| Formula | System | Method | Remark | Result |
|---|---|---|---|---|
| EtSH adsorbed on amorphous SiO2 with 4.1 OH per nm² | coverage 0.69 per nm², intact | r2SCAN+rVV10 | one small patch, and a learned potential made the glass; the surface is metastable, as it has a lower form | shortest donor-H-to-acceptor distance in O-H···S hydrogen bonds from the surface 2.18 Å |
| BuPO3H2 adsorbed on TiN(111), with a full layer of O in the places of the next N, and H on one O in three | coverage 0.62 × 10¹⁴ cm⁻², molecular state | r2SCAN+rVV10 | an idealized termination | min. d(H···O), H-bond with surface O-H as the donor 1.44 Å; largest change in O–H bond distance upon adsorption 0.046 Å; largest change in P–O bond distance upon adsorption -0.027 Å |
| SiMe(NMe2)3 adsorbed on hydroxylated α-Al2O3(0001), with 15.3 bridging OH per nm² | coverage 0.73 × 10¹⁴ cm⁻², molecular state | r2SCAN+rVV10 | - | shortest donor-H-to-acceptor distance in O-H···N hydrogen bonds from the surface 2.15 Å; largest change in Si–N bond distance upon adsorption 0.029 Å; largest change in C–N bond distance upon adsorption 0.017 Å |
| HfCp2Cl2 adsorbed on β-Si3N4(0001) with 6.0 NH2 and 6.0 NH per nm² | coverage 0.67 × 10¹⁴ cm⁻², molecular state | r2SCAN+rVV10 | - | shortest donor-H-to-acceptor distance in N-H···Cl hydrogen bonds from the surface 2.45 Å; largest change in Hf–Cl bond distance upon adsorption 0.035 Å; largest change in Hf–C bond distance upon adsorption -0.029 Å; maximum change in C–C bond length upon adsorption 0.015 Å |
| BuOH adsorbed on bare α-MoO3(010) | coverage 0.77 × 10¹⁴ cm⁻², molecular state | r2SCAN+rVV10 | - | shortest H-bond donated by the adsorbate (O–H···O, H···acceptor distance) 2.10 Å; largest change in C–O bond distance upon adsorption 0.010 Å |
| NMe3 adsorbed on amorphous Si2N2O with 1.7 NH2, 3.4 OH and 3.4 NH per nm² | coverage 0.85 per nm², intact | r2SCAN+rVV10 | one small patch, and a learned potential made the glass; the surface is metastable, as it has a lower form | shortest donor-H-to-acceptor distance in O-H···N hydrogen bonds from the surface 1.59 Å; largest change in C–N bond distance upon adsorption 0.011 Å |
| H2O adsorbed on hydroxylated anatase TiO2(001), with 4.7 terminal OH per nm² | coverage 0.78 per nm², intact | r2SCAN+rVV10 | the real surface's reconstruction is left out | min. d(H···O), H-bond with surface O-H as the donor 1.57 Å; largest change in O–H bond distance upon adsorption 0.024 Å |
| CHF<sub>3</sub> on hydroxylated rutile SnO<sub>2</sub>(110) (4.7 terminal OH, 4.7 bridging OH per nm²) | coverage 0.78 × 10¹⁴ cm⁻², molecular state | r2SCAN+rVV10 | - | shortest donor-H-to-acceptor distance in O-H···F hydrogen bonds from the surface 2.07 Å; largest change in C–F bond distance upon adsorption 0.013 Å; largest change in C–H bond distance upon adsorption -0.003 Å |
| EtOH adsorbed on θ-TaN(0001), with a full layer of NH in the places of the next N | coverage 1.12 per nm², intact | r2SCAN+rVV10 | an idealized termination | smallest H-acceptor separation among adsorbate-donated O-H···N hydrogen bonds 2.32 Å; largest change in O–H bond distance upon adsorption 0.011 Å; maximum change in C–C bond length upon adsorption 0.010 Å |
| 1,2,4-triazole adsorbed on Si(100)-(2×1), with one OH and one H on each dimer, and every OH on the same side of the row | coverage 0.85 × 10¹⁴ cm⁻², molecular state | r2SCAN+rVV10 | - | shortest donor-H-to-acceptor distance in O-H···N hydrogen bonds from the surface 1.69 Å; largest change in N–H bond distance upon adsorption 0.021 Å; largest change in C–N bond distance upon adsorption -0.009 Å; maximum change in N–N bond length upon adsorption -0.002 Å |
| SiF<sub>4</sub>/OH:4H-SiC(0001), with each top-layer Si bonded to a single OH | coverage 1.02 × 10¹⁴ cm⁻², molecular state | r2SCAN+rVV10 | an idealized termination | shortest donor-H-to-acceptor distance in O-H···F hydrogen bonds from the surface 2.11 Å; largest change in Si–F bond distance upon adsorption 0.004 Å |
| HCl adsorbed on Cu(100), with half a layer of Cl in fourfold hollows (c(2×2)) | coverage 0.99 × 10¹⁴ cm⁻², molecular state | r2SCAN+rVV10 | - | shortest H-bond donated by the adsorbate (Cl–H···Cl, H···acceptor distance) 2.49 Å; largest change in Cl–H bond distance upon adsorption 0.006 Å |
| atomic Cl adsorbed on GaN(10-10), with one F on each top Ga and one H on each top N | coverage 1.01 per nm² | r2SCAN+rVV10 | - | shortest donor-H-to-acceptor distance in N-H···Cl hydrogen bonds from the surface 2.52 Å |
| hydroxylated bixbyite In<sub>2</sub>O<sub>3</sub>(111) (3.4 bridging OH per nm²) with adsorbed HF | coverage 0.56 × 10¹⁴ cm⁻², molecular state | r2SCAN+rVV10 | at best metastable, as a reacted form is lower in r2SCAN+rVV10 | smallest H-acceptor separation among adsorbate-donated F-H···O hydrogen bonds 1.34 Å; largest change in F–H bond distance upon adsorption 0.130 Å |
| HF adsorbed on Pt(111), with a quarter layer of O in fcc hollows (2×2) | coverage 0.94 per nm², intact | r2SCAN+rVV10 | - | smallest H-acceptor separation among adsorbate-donated F-H···O hydrogen bonds 1.88 Å; largest change in F–H bond distance upon adsorption 0.015 Å |
| Cr(CO)6 adsorbed on amorphous HfO2 with 6.7 OH per nm² | coverage 0.84 per nm², intact | r2SCAN+rVV10 | one small patch, and a learned potential made the glass | min. d(H···O), H-bond with surface O-H as the donor 2.11 Å; largest change in Cr–C bond distance upon adsorption 0.013 Å |
| EtOH adsorbed on Ge(100)-(2×1), with one OH and one H on each dimer, and every OH on the same side of the row | coverage 0.78 × 10¹⁴ cm⁻², molecular state | r2SCAN+rVV10 | - | min. d(H···O), H-bond with surface O-H as the donor 1.71 Å; largest change in O–H bond distance upon adsorption 0.017 Å |